Simulation summary

When a (11-20)-oriented surface of geikielite (magnesium titanate) (slab thickness = 7.6 Å) is calculated with rigid-ion Morse (force field), the surface energy is 1.75 J/m2. We ran r2SCAN+D3(BJ) on 3C-aluminum nitride(110) surface (slab thickness = 12.4 Å) (remark: doubtful: it includes the strain energy of another functional's geometry) and found that its surface energy is 2.80 J/m2. We ran PBE on the (010) surface of W2MoN3 (space group Cm) (4.3 Å film) and found that its surface energy is 1.93 J/m2. When ordered Mg0.5Zn0.5O(11-20) surface (space group R3m) (slab thickness = 8.2 Å) is calculated with PBE, the surface energy is 1.09 J/m2. When intermetallic CoFe(110) surface (space group Pm-3m) (slab thickness = 5.9 Å) is calculated with PBEsol, the surface energy is 2.65 J/m2. When the (100) surface of InAl2Sb3 (space group I-4m2) (8.9 Å film) is calculated with r2SCAN, the surface energy is 0.56 J/m2. We ran PBEsol on ordered W0.6Mo0.4(100) surface (space group C2/m) (slab thickness = 10.6 Å) and found that its surface energy is 3.75 J/m2. We ran LDA on ordered Zr0.5Ti0.5GeSi(100) surface (space group C2) (slab thickness = 6.5 Å) (remark: doubtful: it includes the strain energy of another functional's geometry) and found that its surface energy is 1.85 J/m2. We ran PBEsol on the (110) surface of TiNiSi (space group F-43m) (5.9 Å film) and found that its surface energy is 2.62 J/m2. When ordered Na2Zn0.5Cd0.5S2(001) surface (space group I222) (slab thickness = 10.9 Å) is calculated with LDA (remark: doubtful: it includes the strain energy of another functional's geometry), the surface energy is 0.44 J/m2. We ran CHGNet 0.3.0 (machine-learned potential) on ordered Sn0.5Ge0.5O2(100) surface (space group P-42_1m) (slab thickness = 4.6 Å) and found that its surface energy is 0.69 J/m2. When a (010)-oriented surface of CoNiSi2 (cobalt nickel silicide) (space group Pmc2_1) (slab thickness = 5.8 Å) is calculated with PET-OMat-S (machine-learned potential), the surface energy is 2.89 J/m2.